Calculated properties

compound  space group  system  theory  remark  net spin within the atom's Voronoi cell [electrons]
diamond cubic silicon  #227  Zn_Si-Zn_Si pair, charge 0, spin 1, about D3d symmetry, nucleus: Si with 3 Si at 2.34 to 2.36 Å and 1 Zn at 2.38 Å, with the most spin, mean of 6 alike  DD-PBE0 on HSE06 geometries  the ground state is unsure; probably depends on the cell's size  0.103